Simulation summary

Q: What does r²SCAN give for Ba₂Ag₃O₄Br₂ (I4/mmm)?
A: The maximum local magnetic moment is 0.40 μ_B, the magnetization is 0.00 T, the absolute value of the spin polarization at EF is 0.0 % and the lowest energy among non-FM spin configurations, referenced to FM is -32 meV per magnetic atom.

Q: What does r²SCAN+rVV10 give for ordered GeSe₀.₅S₀.₅ (R3m)?
A: The crystal density is 4.90 g/cc, the ΔE vs. competing phases is 81 meV per atom and the E_coh is 3.66 eV per atom.

Task: estimate the r²SCAN result for lacunar spinel AlMo₄S₈ (F-43m).
Answer: formation energy from the elements -1.00 eV per atom

Q: What does r²SCAN+U give for Sr2CoO3F (Fmm2)?
A: The crystal density is 5.25 g/cc and the ΔE vs. competing phases is 21 meV per atom.